Crystal & Space group & System & Functional & Remark & Surface energy [J/m²] \\
\hline
V3Ni10Zn & C2/m & (001) surface, no spin & DFT-r2SCAN & - & 2.11 \\
NbMoSb$_{3}$Se$_{2}$S$_{2}$(0 0 1) slab & #2 & - & r2SCAN+D4 & - & 0.17 \\
La$_{3}$GeC(1 1 0) slab & #221 & - & r2SCAN+rVV10 & - & 1.16 \\
LiSr$_{3}$AlAs$_{2}$Se$_{2}$(1 0 $\bar{1}$) slab & #10 & - & r2SCAN+rVV10 & - & 0.68 \\
W$_{2}$AlC(10$\bar{1}$0) slab & #194 & - & DFT-r2SCAN & - & 1.86 \\
LaPt$_{4}$In(3 3 1) slab & #216 & - & DFT-r2SCAN & - & 1.33 \\
TlBa$_{2}$SbO$_{6}$(3 1 $\bar{1}$) slab & #12 & - & DFT-r2SCAN & - & 1.01 \\
Hf$_{2}$Sb(1 1 4) slab & #139 & - & DFT-PBEsol & perhaps lowered by a distortion & 1.36 \\
Pb$_{2}$(BF$_{4}$)F$_{3}$(10$\bar{1}$4) slab & #166 & - & r2SCAN+rVV10 & perhaps lowered by a distortion & 0.13 \\
TiNi$_{4}$As$_{2}$(1 1 1) slab & #136 & - & DFT-r2SCAN & - & 1.41 \\
TiSi$_{39}$C$_{40}$(0 1 0) slab & #6 & - & DFT-r2SCAN & - & 2.79 \\
Mg$_{3}$Hg(SO$_{4}$)$_{4}$(1 0 0) slab & #115 & - & DFT-r2SCAN & - & 0.26 \\
Zr$_{3}$AlGe$_{2}$Si$_{3}$(0 0 1) slab & #63 & - & DFT-r2SCAN & - & 1.55 \\
ordered TiGe$_{0.5}$Si$_{1.5}$(0 0 1) slab & #38 & - & DFT-r2SCAN & - & 1.70 \\
Zr$_{2}$RhPt$_{7}$(1 3 1) slab & #65 & - & DFT-r2SCAN & - & 2.08 \\
Ca4HfTi3O12 & P21/c & (101) surface & DFT-r2SCAN & - & 1.25 \\